We ran r2SCAN meta-GGA on WFeAl in I4mm, No. 107 and found that its average Bader volume of W is 18.7 Å3, its average Bader volume of Fe is 14.4 Å3 and its average Bader volume of Al is 7.2 Å3.
When RbReCl6 in C2/c, No. 15 is calculated with r2SCAN meta-GGA, the average on-site plus induced spin moment μ_s per Re is 1.98 Bohr magnetons.
We ran r2SCAN meta-GGA on Mn3Fe in P4/mmm, No. 123 and found that its n(Mn 3d) per atom summed over filled states is 5.7, its occupied Mn 3d band center relative to the Fermi level is -3.16 eV, its n(Fe 3d) per atom summed over filled states is 6.9 and its occupied Fe 3d band center relative to the Fermi level is -2.31 eV.
We ran r2SCAN meta-GGA on Eu2RhSbO7 in Imma and found that its calculated full band gap of the gapped spin channel is 1.69 eV.
When Ba2Sc2Bi2S in I4/mmm, No. 139 is calculated with r2SCAN+rVV10, the real part of the dielectric function at 633 nm is 8.0 and the imaginary part of the dielectric constant at a wavelength of 633 nm is 9.6.
We ran r2SCAN+rVV10 on MgCd4S5 in I-4, No. 82 and found that its C11 is 80.4 GPa, its C12 is 50.5 GPa, its C13 is 56.5 GPa, its C33 is 74.5 GPa, its C44 is 25.8 GPa and its C66 is 19.7 GPa.
When ScHf2Cu4Si4 in Immm, No. 71 is calculated with r2SCAN meta-GGA, the principal component of the electric field gradient at the scandium site is 0.35 ×10²¹ V/m², the scandium electric field gradient (EFG) asymmetry parameter is 0.43, the magnitude of e²qQ/h at the Sc site is 1.86 MHz, the highest nuclear quadrupole resonance frequency of scandium is 0.392 MHz, the principal component of the electric field gradient at the hafnium site is 8.45 ×10²¹ V/m² and the hafnium electric field gradient (EFG) asymmetry parameter is 0.57.
We ran r2SCAN meta-GGA on PrAuSn in P6_3mc, No. 186 and found that its average Bader volume of Pr is 21.4 Å3, its average Bader volume of Au is 28.2 Å3 and its average Bader volume of Sn is 26.8 Å3.